Q: What does DFT (PBE) give for GeZn₂PSb (P4mm, no. 99)?
A: The formation energy is 0.2 eV per atom.